DFT results

formula, symmetry, case, functional, remark, result
L12 Ni3Ti, "Pm-3m, #221", -, MEAM (force field), -, shear modulus (VRH average) 89.80 GPa; Young's modulus E in the Hill approximation 225.9 GPa; E − E(P63/mmc) 0.05 meV per atom; Poisson's ratio ν_H in the Hill approximation 0.258; longitudinal wave speed c_L in a polycrystal 5.956 km s⁻¹; transverse sound velocity v_t of the polycrystalline aggregate 3.403 km s⁻¹
C4NbSiZr2, "P3m1, #156", -, MACE-MPA-0 (machine-learned potential), -, shear modulus (VRH average) 33.32 GPa; Young's modulus E in the Hill approximation 93.18 GPa; stiffness matrix element C11 202.8 GPa; stiffness matrix element C12 131.4 GPa; stiffness matrix element C13 122.4 GPa; stiffness matrix element C33 219.0 GPa
BaPd2Sb2Sc, "P-3m1, #164", -, MACE-MPA-0 (machine-learned potential), -, shear modulus (VRH average) 26.10 GPa; Young's modulus E in the Hill approximation 68.08 GPa; stiffness matrix element C11 119.0 GPa; stiffness matrix element C12 48.58 GPa; stiffness matrix element C13 32.80 GPa; stiffness matrix element C33 74.82 GPa
CoGeO3, R32, -, rigid-ion Morse (force field), -, shear modulus (VRH average) 90.98 GPa; Young's modulus E in the Hill approximation 234.9 GPa; stiffness matrix element C11 310.7 GPa; stiffness matrix element C12 133.4 GPa; stiffness matrix element C13 100.8 GPa; stiffness matrix element C33 395.2 GPa
TaNbN, P4/nmm, -, PET-OMat-S (machine-learned potential), -, shear modulus (VRH average) 81.42 GPa; Young's modulus E in the Hill approximation 220.2 GPa; stiffness matrix element C11 372.3 GPa; stiffness matrix element C12 196.8 GPa; stiffness matrix element C13 201.9 GPa; stiffness matrix element C33 299.3 GPa
Co3FePdNi3, P4mm, -, MACE-MPA-0 (machine-learned potential), -, shear modulus (VRH average) 102.5 GPa; Young's modulus E in the Hill approximation 262.4 GPa; stiffness matrix element C11 344.8 GPa; stiffness matrix element C12 89.09 GPa; stiffness matrix element C13 155.8 GPa; stiffness matrix element C33 301.4 GPa
F4RbSb, "C2, #5", on the lattice of CsSbF4, DFT (r2SCAN), -, shear modulus (VRH average) 5.08 GPa; Young's modulus E in the Hill approximation 11.28 GPa; Poisson's ratio ν_H in the Hill approximation 0.111; longitudinal wave speed c_L in a polycrystal 1.790 km s⁻¹; transverse sound velocity v_t of the polycrystalline aggregate 1.185 km s⁻¹
NbPt8, "I4/mmm, #139", -, PET-OMat-S (machine-learned potential), -, shear modulus (VRH average) 78.61 GPa; Young's modulus E in the Hill approximation 213.2 GPa; stiffness matrix element C11 366.9 GPa; stiffness matrix element C12 160.0 GPa; stiffness matrix element C13 212.7 GPa; stiffness matrix element C33 318.2 GPa
BaGeIn4Si2, "P4/mmm, #123", on the lattice of BaMg4GeSi2, SevenNet-0 (machine-learned potential), -, shear modulus (VRH average) 3.45 GPa; Young's modulus E in the Hill approximation 10.21 GPa; stiffness matrix element C11 90.96 GPa; stiffness matrix element C12 74.44 GPa; stiffness matrix element C13 81.35 GPa; stiffness matrix element C33 82.56 GPa
O6Sr2UZn, "Fm-3m, #225", -, SevenNet-l3i5 (machine-learned potential), -, shear modulus (VRH average) 42.35 GPa; Young's modulus E in the Hill approximation 113.0 GPa; stiffness matrix element C11 172.8 GPa; stiffness matrix element C12 83.49 GPa; stiffness matrix element C44 40.89 GPa; Poisson's ratio ν_H in the Hill approximation 0.334
Cu3S3TaTe, "R3m, #160", -, MACE-MPA-0 (machine-learned potential), -, shear modulus (VRH average) 22.09 GPa; Young's modulus E in the Hill approximation 53.91 GPa; stiffness matrix element C11 61.66 GPa; stiffness matrix element C12 14.70 GPa; stiffness matrix element C13 20.99 GPa; stiffness matrix element C33 52.52 GPa
NiAl2S4, C2/m, -, MACE-MPA-0 (machine-learned potential), -, shear modulus (VRH average) 17.55 GPa; Young's modulus E in the Hill approximation 48.90 GPa; Poisson's ratio ν_H in the Hill approximation 0.393; longitudinal wave speed c_L in a polycrystal 5.403 km s⁻¹; transverse sound velocity v_t of the polycrystalline aggregate 2.266 km s⁻¹; Debye temperature from elastic wave velocities 298.4 K
LaVS4, I41/a, -, DFT (PBEsol), -, shear modulus (VRH average) 14.00 GPa; Young's modulus E in the Hill approximation 39.27 GPa; stiffness matrix element C11 89.42 GPa; stiffness matrix element C12 55.20 GPa; stiffness matrix element C13 55.49 GPa
BeMgO2, I-42d, -, PET-OMat-S (machine-learned potential), -, shear modulus (VRH average) 71.76 GPa; Young's modulus E in the Hill approximation 185.8 GPa; stiffness matrix element C11 241.0 GPa; stiffness matrix element C12 114.7 GPa; stiffness matrix element C13 128.7 GPa; stiffness matrix element C33 159.3 GPa
AgCuGeHgS4, "Ama2, #40", -, PET-OMat-S (machine-learned potential), -, shear modulus (VRH average) 14.76 GPa; Young's modulus E in the Hill approximation 40.53 GPa; Poisson's ratio ν_H in the Hill approximation 0.373; longitudinal wave speed c_L in a polycrystal 3.705 km s⁻¹; transverse sound velocity v_t of the polycrystalline aggregate 1.669 km s⁻¹; Debye temperature from elastic wave velocities 198.7 K
K2SSeTeZn2, "Cm, #8", -, MACE-MPA-0 (machine-learned potential), -, shear modulus (VRH average) 10.82 GPa; Young's modulus E in the Hill approximation 27.76 GPa; Poisson's ratio ν_H in the Hill approximation 0.282; longitudinal wave speed c_L in a polycrystal 3.127 km s⁻¹; transverse sound velocity v_t of the polycrystalline aggregate 1.722 km s⁻¹; Debye temperature from elastic wave velocities 185.8 K
CoFe3MnPt, "Pmm2, #25", -, PET-OMat-S (machine-learned potential), -, shear modulus (VRH average) 85.46 GPa; Young's modulus E in the Hill approximation 119.0 GPa; Poisson's ratio ν_H in the Hill approximation -0.304; longitudinal wave speed c_L in a polycrystal 3.505 km s⁻¹; transverse sound velocity v_t of the polycrystalline aggregate 2.752 km s⁻¹; Debye temperature from elastic wave velocities 384.5 K
CdPbSe2, "Pmmn, #59", -, rev-vdW-DF2, -, shear modulus (VRH average) 12.12 GPa; Young's modulus E in the Hill approximation 31.52 GPa; Poisson's ratio ν_H in the Hill approximation 0.300
CaRuC, P4/nmm, -, PET-OMat-S (machine-learned potential), -, shear modulus (VRH average) 30.66 GPa; Young's modulus E in the Hill approximation 77.48 GPa; stiffness matrix element C11 159.2 GPa; stiffness matrix element C12 51.35 GPa; stiffness matrix element C13 23.18 GPa; stiffness matrix element C33 54.97 GPa
Co2Fe3Ni, "P-3m1, #164", -, EAM (force field), -, shear modulus (VRH average) 59.22 GPa; Young's modulus E in the Hill approximation 158.9 GPa; stiffness matrix element C11 294.2 GPa; stiffness matrix element C12 120.9 GPa; stiffness matrix element C13 86.84 GPa; stiffness matrix element C33 330.0 GPa
Hg3Se2Te, "P31m, #157", -, PET-OMAD-S (machine-learned potential), -, shear modulus (VRH average) 12.04 GPa; Young's modulus E in the Hill approximation 33.18 GPa; stiffness matrix element C11 61.59 GPa; stiffness matrix element C12 40.10 GPa; stiffness matrix element C13 32.47 GPa; stiffness matrix element C33 74.74 GPa
B2GaNSb2, "P3m1, #156", -, SevenNet-0 (machine-learned potential), -, shear modulus (VRH average) 21.73 GPa; Young's modulus E in the Hill approximation 59.34 GPa; stiffness matrix element C11 104.3 GPa; stiffness matrix element C12 61.76 GPa; stiffness matrix element C13 49.35 GPa; stiffness matrix element C33 132.4 GPa
Cu2ZnSnO4, P-1, P-1 order, SevenNet-0 (machine-learned potential), -, shear modulus (VRH average) 28.48 GPa; Young's modulus E in the Hill approximation 79.17 GPa; frequency of the highest optical mode at Γ in the computed cell 663.9 cm⁻¹; E − E(C2/m ordering) -1.641 meV per atom; Poisson's ratio ν_H in the Hill approximation 0.390; longitudinal wave speed c_L in a polycrystal 5.126 km s⁻¹
AgCuZn4, "C2/m, #12", -, PET-OMAD-S (machine-learned potential), doubtful: it relaxed to a cell whose proportions differ from the given one's by over 8%, shear modulus (VRH average) 30.52 GPa; Young's modulus E in the Hill approximation 83.69 GPa; Poisson's ratio ν_H in the Hill approximation 0.371; longitudinal wave speed c_L in a polycrystal 4.131 km s⁻¹; transverse sound velocity v_t of the polycrystalline aggregate 1.870 km s⁻¹; Debye temperature from elastic wave velocities 262.2 K
IrLaSe2Sm5, "Amm2, #38", -, MACE-MPA-0 (machine-learned potential), -, shear modulus (VRH average) 22.94 GPa; Young's modulus E in the Hill approximation 61.12 GPa; Poisson's ratio ν_H in the Hill approximation 0.332; longitudinal wave speed c_L in a polycrystal 3.256 km s⁻¹; transverse sound velocity v_t of the polycrystalline aggregate 1.633 km s⁻¹; Debye temperature from elastic wave velocities 182.7 K
LiHg2TlO4, I-42m, -, SevenNet-0+D3(BJ) (machine-learned potential), doubtful: the cell is unstable against strain in DFT, shear modulus (VRH average) 13.91 GPa; Young's modulus E in the Hill approximation 39.21 GPa; stiffness matrix element C11 78.88 GPa; stiffness matrix element C12 66.44 GPa; stiffness matrix element C13 67.30 GPa; stiffness matrix element C33 87.65 GPa
Nb2MoPt, P4/mmm, -, MACE-MPA-0 (machine-learned potential), -, shear modulus (VRH average) 61.81 GPa; Young's modulus E in the Hill approximation 169.0 GPa; stiffness matrix element C11 317.8 GPa; stiffness matrix element C12 190.0 GPa; stiffness matrix element C13 162.5 GPa; stiffness matrix element C33 262.4 GPa
Ba2CaS3, P-3m1, on the lattice of Ba2SrS3, DFT (r2SCAN), -, shear modulus (VRH average) 25.55 GPa; Young's modulus E in the Hill approximation 62.78 GPa; stiffness matrix element C11 68.56 GPa; stiffness matrix element C12 21.97 GPa; stiffness matrix element C13 23.61 GPa
PtSiTi, "P-62m, #189", -, SevenNet-l3i5 (machine-learned potential), -, shear modulus (VRH average) 64.75 GPa; Young's modulus E in the Hill approximation 173.8 GPa; stiffness matrix element C11 257.9 GPa; stiffness matrix element C12 140.8 GPa; stiffness matrix element C13 147.0 GPa; stiffness matrix element C33 259.7 GPa
Co3Fe3Pt2, "P-4m2, #115", -, EAM (force field), -, shear modulus (VRH average) 39.59 GPa; Young's modulus E in the Hill approximation 110.5 GPa; stiffness matrix element C11 215.6 GPa; stiffness matrix element C12 158.3 GPa; stiffness matrix element C13 172.7 GPa; stiffness matrix element C33 175.6 GPa
rock-salt uranium antimonide, -, -, DFT (r2SCAN), doubtful, shear modulus (VRH average) 29.71 GPa; Young's modulus E in the Hill approximation 75.88 GPa; stiffness matrix element C11 160.0 GPa; stiffness matrix element C12 5.01 GPa; stiffness matrix element C44 13.59 GPa; Poisson's ratio ν_H in the Hill approximation 0.277
TiNiPb, F-43m, on the lattice of TiPtPb, DFT (PBEsol), -, shear modulus (VRH average) 39.28 GPa; Young's modulus E in the Hill approximation 96.47 GPa; stiffness matrix element C11 116.4 GPa; stiffness matrix element C12 30.44 GPa; stiffness matrix element C44 36.98 GPa